{"formula": "orthorhombic Al5As3Se3", "sg": "Pmm2, no. 25", "case": "external pressure of 1.5 GPa", "xc": "r²SCAN", "cell volume per atom [A^3/atom]": 23}
{"formula": "cubic CrAlF6", "sg": "Fm-3m, no. 225", "xc": "PBEsol", "remark": "doubtful", "harmonic average of the effective mass of holes over crystal directions [m_0]": 4.690}